DFT results

Within r2SCAN, Ti replacing vanadium (Ti<sub>V</sub>) in V<sub>4</sub>W<sub>5</sub> (No. 139) (25% Ti doping) is found to have an a-axis lattice constant of 9.308 Å, a c-axis lattice parameter of 3.113 Å, an average distance from the dopant site to its 8 nearest neighbors of 2.729 Å and a change in cell volume per atom of 2.330 %.
Al<sub>27</sub>Cu<sub>2</sub>Ni<sub>16</sub> (No. 160) (long dopant–dopant distance) was studied in r2SCAN, where its a-axis lattice constant equals 12.06 Å, its c-axis lattice parameter equals 14.60 Å and its closest separation of the Cu atom pair equals 4.886 Å.